Calculated properties

We ran r²SCAN on YRu₂B₂ (yttrium ruthenium boride) (I4/mmm, No. 139) and found that its Y 4d orbital occupancy per atom is 1.7, its yttrium 4d band centre (filled states only, Fermi level at zero) is -2.77 eV, its Ru 4d orbital occupancy per atom is 7.3, its ruthenium 4d band centre (filled states only, Fermi level at zero) is -2.95 eV, its B 2p orbital occupancy per atom is 2.3 and its boron 2p band centre (filled states only, Fermi level at zero) is -3.60 eV.